Compound, Space group, Theory, Result
ordered Ta1.5Nb0.5ZrSn, "Pm, no. 6", DFT-PBEsol, mean separation ⟨d⟩ between niobium and its 14 closest neighbors 3.116 Å; mean separation ⟨d⟩ between zirconium and its 14 closest neighbors 3.122 Å
NbCr2Ga, "Ama2, no. 40", DFT-PBEsol, mean separation ⟨d⟩ between niobium and its 14 closest neighbors 2.768 Å